Within r2SCAN, Rh in Fm-3m (in shear on (111) along [1-10], other stresses relaxed) is found to have an interatomic distance of the Rh-Rh neighbours stretched most by the load at 14% strain in shear of 2.887 Å and an interatomic distance of the Rh-Rh neighbours stretched most by the load at 17.5% strain in shear of 2.958 Å.
the surface step CH₃CH(CH)NC(CH₃)N* + O* → CH₃CH(C)NC(CH₃)N* + OH* on the (0001) face of cobalt was studied in RPBE//rev-vdW-DF2, where its activation barrier with respect to the separately adsorbed reactants equals 1.41 eV.
the gas-phase reaction BiMe3 + HF → BiMe2F + CH4 was studied in r²SCAN-D4//PBE0-D3(BJ) (remark: not checked against measurements; the barrier from the reactants' complex may be much higher), where its enthalpy of activation at 298 K (one step, relative to separated reactants) equals 75.3 kJ/mol.
Within HSE06, interstitial Y in diamond cubic Si in Fd-3m (charge +2, spin 1/2, about C3v symmetry, nucleus: Si with 4 Si at 2.31 to 2.35 Å, 4.86 Å from the atom with the most spin) is found to have a Voronoi atomic spin population ρ of 0.000 electrons, a net s-electron spin within the atom's projector augmented-wave sphere of 0.002 electrons, a site-projected net spin of p character (PAW sphere) of -0.001 electrons and a d-projected spin magnetization within the atom's PAW sphere of 0.001 electrons.
An Al atom (in C2H5Al; bonded to 2 C, and to 2 O of the surface) of the adsorbed product of the step O-AlMe2* + H → O-AlMe(CH2)* + H2 (earlier: AlMe3 monomer binds at O-H and loses Me as CH4) on α-cristobalite SiO2(101) with 4.9 single silanols per nm² (coverage 0.61 per nm²) was studied in PBEsol ΔSCF on r²SCAN+rVV10 geometries (remark: its lab check passed, but had no case like this; its calibration, in a metal, may not carry over; the product may have lower forms), where its Al 2p3/2 core ionization energy (relative to the vacuum level of the surface with no adsorbate, calibrated using one experimental peak) equals 79.13 eV.
Within CCSD(T)//ωB97X-D3(BJ), Cl atom elimination from PdCl₂ upon gas-phase electron capture to leave the PdCl⁻ anion (remark: not checked against measurements) is found to have a thermochemical threshold Eth(0 K) of 0.11 eV.
Within collision-limit rate theory on PW6B95-D3(BJ)//ωB97X-D3(BJ), the gas-phase ligand exchange ZnCl2 + SiH3N(CH3)2 → Zn(N(CH3)2)Cl + SiH3Cl (remark: not checked against measurements; no saddle was found, and the real rate may be far lower) is found to have an upper bound on log10 k_HPL at 100 °C (k in cm³/molecule/s) of -19.5, an upper bound on log10 k_HPL at 200 °C (k in cm³/molecule/s) of -17.3, an upper bound on log10 k_HPL at 300 °C (k in cm³/molecule/s) of -15.9 and an upper bound on log10 k_HPL at 400 °C (k in cm³/molecule/s) of -14.9.
O-deficient orthorhombic Pca2_1 Hf₀.₅Zr₀.₅O₂ with uncompensated vacancies on 3.12% of the O sites (cell and ions relaxed to zero stress, single Hf₁₆Zr₁₆O₆₂ SQS cell, single-domain state, 1 along the long axis, 3 along P measured from the fluorite phase) was studied in PBEsol (remark: not checked against measurements), where its elastic modulus C11 equals 374 GPa, its elastic modulus C22 equals 370 GPa, its elastic modulus C33 equals 339 GPa, its elastic modulus C23 equals 121 GPa, its elastic modulus C13 equals 114 GPa and its elastic modulus C12 equals 152 GPa.
the gas-phase reaction Hf(NMe2)3(acac) → Hf(NMe2)2(acac) + NMe2 (acac: acetylacetonato) was studied in a collision-limit estimate on ωB97M-V//PBE0-D3(BJ) (remark: not checked against measurements), where its maximum possible log10 k∞ at 200 °C, k∞ in s⁻¹ equals -14.7, its maximum possible log10 k∞ at 300 °C, k∞ in s⁻¹ equals -8.6 and its maximum possible log10 k∞ at 400 °C, k∞ in s⁻¹ equals -4.4.
A titanium interstitial defect in ordered Hf₀.₅Zr₀.₅O₂ in No. 2 (alloy with an ordered atomic arrangement) was studied in DD-RSH-CAM (remark: a lower state may be missing; less sure for a partly filled d or f shell; this method missed its lab check), where its transition level ε(+/0) measured from the VBM equals 5.63 eV and its transition level ε(+/0) measured down from the CBM equals 0.88 eV.
A defect pair of a nitrogen interstitial defect and substitutional tantalum on the hafnium site in monoclinic hafnium oxide (charge 0, at a 3-fold site of O, C1 symmetry, local vibrational mode: the only one, mainly a stretch of O-N) was studied in r2SCAN (remark: its lab check passed, but had no case like this), where its harmonic wavenumber shift Δν for ¹⁵N-for-¹⁴N substitution at the defect's nitrogen atom equals -17.4 cm-1 and its harmonic isotopic shift on replacing ¹⁶O with ¹⁸O at a site 1.49 Å from the defect's N equals -18.6 cm-1.
An O atom (bonded to 1 In and 3 Zn; to 1 In and 2 Zn without the defect; 3.02 Å from the defect) at an O vacancy (charge 0; the missing O was bonded to 3 In and 1 Zn; nearest metals In at 2.0 Å, In at 2.4 Å, Zn at 2.6 Å, In at 2.8 Å and Zn at 3.4 Å) in amorphous ternary oxide containing indium and zinc in a mole ratio of 1 to 1 was studied in HSE06 on r²SCAN geometries (remark: such values missed their lab check; a learned potential made the glass), where its electric quadrupole coupling constant C_Q of the O-17 nucleus equals -2.20 MHz.
Within r²SCAN+rVV10, GaN (wurtzite), Mg content 8.33% and Zr content 8.33% of cation sites ((0001) film, εxx = εyy = -2%, single SQS cell (Ga₄₀Mg₄Zr₄N₄₈), single ferroelectric domain) (remark: not checked against measurements) is found to have a piezoelectric tensor element e33 of 0.92 C/m2, a piezoelectric tensor element e31 of -0.67 C/m2, a piezoelectric tensor element e15 of -0.43 C/m2 and an e31,f of -0.96 C/m2.
Within r2SCAN, the oxygen monovacancy in the near-interface region of HfO₂/SiO₂ on (001) Si₀.₇₅Ge₀.₂₅ under Si-matched in-plane strain (2.6 Å into the amorphous SiO2 from interface 1, the upper (001) face of Si0.75Ge0.25 against SiO2, total charge 0, reaction: among the atoms of Si-Si + H2, a step that breaks H-H and forms Hf-O, Si-H and Si-H) (remark: one path at one site in one model; a more direct path may be much lower; the reactants have a lower arrangement; only H's modes are counted; not checked against measurements) is found to have a ZPE correction to Ea,fwd with ordinary hydrogen (protium) of 0.005 eV, a zero-point energy correction to the forward activation energy, with deuterium of 0.004 eV, a zero-point vibrational energy correction to the reverse activation barrier, ordinary hydrogen (¹H) of -0.117 eV, a change in reverse barrier height due to zero-point energy, D case of -0.083 eV, a change in reaction energy due to zero-point energy, for hydrogen of 0.122 eV and a ZPE(final state) − ZPE(initial state), D isotope of 0.087 eV.
tetragonal (P42/nmc) HfO₂ co-doped with 6.25 at.% Sc and 6.25 at.% Nb (cation basis) (fully relaxed, single Hf₂₈Sc₂Nb₂O₆₄ SQS) was studied in r2SCAN (remark: the same calculation in r2SCAN+rVV10 missed its lab check; the tetragonal cell is distorted, and is tetragonal only on average; the cell is held, and may deform if free; linear only in small fields; functionals disagree widely), where its mean static dielectric constant at fixed strain equals 51.8, its lowest eigenvalue of the clamped static dielectric tensor equals 18.1, its second-largest principal static permittivity at constant strain equals 57.7 and its highest principal static k value at fixed strain equals 79.6.
Within r²SCAN+rVV10//rev-vdW-DF2, scission of surface-bound Al(C₂H₅)₂Cl into surface-bound Al(C₂H₅)Cl and C₂H₅ on the Al termination of θ-CuAl₂(001) (remark: the same calculation in rev-vdW-DF2 missed its lab check) is found to have an activation energy (Ea) relative to the adsorbed reactant state of 0.27 eV and a TS energy vs. gas-phase reactant of -1.32 eV.
The (211) surface of sodium chloride in No. 225 (16.0 Å thick slab, stepped cut, 7.92 × 9.69 Å surface cell) was studied in r2SCAN (remark: may be a surface state), where its ionization energy from the highest occupied level equals 7.22 eV.
the gas-phase reaction SnH3(NCO) → SnH3 + NCO was studied in a collision-limit estimate on r²SCAN-D4//PBE0-D3(BJ) (remark: not checked against measurements), where its maximum possible log10 k∞ at 200 °C, k∞ in s⁻¹ equals -22.7, its maximum possible log10 k∞ at 300 °C, k∞ in s⁻¹ equals -15.7 and its maximum possible log10 k∞ at 400 °C, k∞ in s⁻¹ equals -10.7.
polar orthorhombic (Pca21) HfO2 with Ba on 3.12% of the cation sites and compensating vacancies on 1.56% of the O sites ((111) film at 0% biaxial strain, one quasi-random Hf31BaO63 cell, uniform polarization reversal through the tetragonal structure) was studied in LDA (remark: the same calculation in r2SCAN+rVV10 missed its lab check; the tetragonal structure is distorted; real films switch at far lower fields), where its intrinsic coercive field from the maximum slope of the switching path, forward equals 19.2 MV/cm and its intrinsic switching field from the maximum slope of the energy path, backward equals 8.6 MV/cm.
Within PW6B95-D3(BJ)//ωB97X-D3(BJ), the gas-phase reaction HfI4 + SiH3NHSiH3 → Hf(N(SiH3)2)I3 + HI (second reactant: a molecular model of an imide bridge; surface modeled: silicon nitride) (remark: not checked against measurements; the new group bends back onto the metal, which a surface may not allow) is found to have an enthalpy of reaction at 298 K of 34.8 kJ/mol.
Within r2SCAN, hydrogen interstitial (H_i) in a-In-Ga-Zn-O with In:Ga:Zn = 1:3:6 (O-Ga2Zn2 sites, averaged) (remark: a learned potential made the glass; not checked against measurements) is found to have an energy referenced to the average over O sites, charge +1 of 0.38 eV.
SiCl₂F₂ adsorbed on the Si-terminated Mo₅Si₃(110) surface was studied in r²SCAN+rVV10//rev-vdW-DF2 (remark: the same calculation in rev-vdW-DF2 missed its lab check), where its binding energy to the surface (negative if bound) equals -0.37 eV and its E_form using HF, SiH₄, HCl and H₂ gases as references equals -4.79 eV.
AlBr₂* ⟶ AlBr* + Br* at the Al-terminated (110) facet of γ-phase TiAl was studied in r²SCAN+rVV10//rev-vdW-DF2 (remark: the same calculation in rev-vdW-DF2 missed its lab check; the slab's lower magnetic state isn't used), where its activation energy (Ea) relative to the adsorbed reactant state equals 0.33 eV.
Within r²SCAN + transition-state theory with r²SCAN vibrations, Al–Ta vacancy pair in tantalum trialuminide in No. 139 (TiAl3 prototype, Pearson symbol tI8) (remark: this method missed its lab check on diffusion in compounds; a lower path may exist) is found to have a log10 of the basal-plane defect diffusion coefficient in cm²/s at 300 °C of -24.1.
Within HSE06 (partly with r²SCAN force constants) + T-matrix and Boltzmann transport, O on C's site in 4H-SiC in P63mc (4H polytype, hexagonal (h) C site, charge +1, 1 unpaired electron, no free-carrier scattering, 1e20 defects/cm³, averaged over directions) (remark: the same calculation in r2SCAN missed its lab check on dopants that give free carriers; the defect's scattering is probably a little low; leaves out scattering by the defect's spin or reorientation; from a small supercell, whose images affect the defect strongly) is found to have a 200 K lattice thermal conductivity of 369 W/m·K, a 400 K lattice thermal conductivity of 158 W/m·K and a 600 K lattice thermal conductivity of 107 W/m·K.
Within r²SCAN-D4//ωB97X-D3(BJ), the gas-phase dissociative electron attachment e⁻ + Si(O)Me → SiO + CH3⁻ (remark: not checked against measurements) is found to have a thermochemical threshold Eth(0 K) of 1.23 eV.
Within r2SCAN, a Ga atom (bonded to 4 O and 1 H; to 4 O without the defect; 1.74 Å from the defect) at an O vacancy holding one H (charge -1; as H on metal; the missing O was bonded to 2 Ga and 1 Zn; nearest metals Ga at 1.9 Å, Zn at 2.1 Å, Ga at 2.7 Å, Ga at 3.1 Å and Zn at 3.4 Å) in amorphous InGaZnO4 (remark: not checked against measurements; a learned potential made the glass; it may ionize in a larger cell; metals trap two of the electrons, and in HSE06 such forms are almost never as stable as charge +1; without the cell's charged background, about 0.2 eV higher per unit of positive charge; with the core hole its sign may differ) is found to have a ΔEB(Ga 1s, initial state) with respect to the pristine-film Ga average of 0.15 eV and an initial-state ΔBE(Ga 1s) vs. the same atom without the defect of 0.26 eV.
An N atom (bonded to 3 Si at 1.81 to 1.83 Å; 4.4 Å from the defect's centre; 2.0 Å into the amorphous Si3N4 from the interface at the N face (000-1) of GaN) at an N vacancy (charge +1; 5.5 Å into the amorphous Si3N4 from the interface at the Ga face (0001) of GaN) in a stack of GaN with Si₃N₄ films on its polar faces was studied in r²SCAN ΔSCF on HSE06 geometries (remark: atoms' shifts narrowly missed their lab check; one small model of the interface), where its XPS binding-energy shift of N 1s from the same atom's defect-free value equals 2.14 eV.
an extra Au atom in hydrogenated amorphous silicon, with 10% H (Fermi level at mid-gap) was studied in r2SCAN (remark: not checked against measurements; a learned potential made the glass; no lower charge was tried), where its energetically favored charge state equals -1 e.
[Ag(C₂H₇NO)(H₂O)]+ in aqueous media (distorted T-shaped, singlet, ligand bound by 1 alcohol OH and 1 amine N, protonated at coordinated alcohol O; ligand, in any protonation state: ethanolamine) was studied in B3LYP-D4/C-PCM with no outer waters, where its bond distance d(O–H) for the H with the most positive atomic charge equals 0.972 Å, its ZPVE equals 326.1 kJ/mol and its co-ordination number of the silver centre equals 3.
Within r²SCAN+rVV10, lutetium-doped wurtzite Al₀.₈₃Sc₀.₁₇N (8.33% of cation sites) (fully relaxed, single Al₃₆Sc₈Lu₄N₄₈ SQS) is found to have a low-frequency dielectric constant for E ⊥ c, clamped cell of 9.01 and a static dielectric tensor component ε33 at fixed strain of 11.83.
Within r²SCAN+rVV10, an antiparallel bilayer of H-MoTe2 in AbA BaB stacking (anion positions in capital letters, lowest atomic plane first) is found to have a spacing of the atomic planes bounding the van der Waals gap of 3.527 Å, a wavenumber of the rigid-layer shear mode of 16.3 cm-1 and a layer-breathing mode (LBM) frequency for rigid layers of 25.0 cm-1.